DFT results

Formula, Symmetry, Case, Functional, Remark, Result
RbNa4CuO2Se, No. 123, -, HSE12, -, B_0 35 GPa
intermetallic AgIn5, No. 189, -, DFT (r2SCAN), -, ρ_0λ along c 9.256 10⁻¹⁶ Ω m²
Nb3Ru4Mo, P4/mmm, -, DFT-PBEsol, -, N(E) within ~0.2 eV of E_F 1.331 states/eV per atom
Sr3Ga3Ge2SbO14, No. 150, "+3% biaxial strain in the (0001) plane, other dimensions held", DFT-PBEsol, -, theoretical band gap E_g 2.85 eV
ordered Ge0.5Si3.5C, No. 160, at 2 GPa, hybrid DFT (HSE06), -, volume 16.0 A^3/atom
intermetallic Mg6AlSn, No. 123, -, HSE12, -, theoretical band gap E_g 0.00 eV
Sn3SiGe3C3, No. 8, -, DFT (r2SCAN), doubtful: the cell and its end members may not have kept one structure, enthalpy of mixing ΔH_mix from the Cm end members Sn3Si4C3 and Sn3Ge4C3 51.70 meV/atom
Na2YBiTe3Se, No. 6, +2% biaxial strain in the (010) plane, DFT-PBEsol, without LO-TO splitting, highest phonon wavenumber at q = 0 (without LO–TO splitting) 179 cm^-1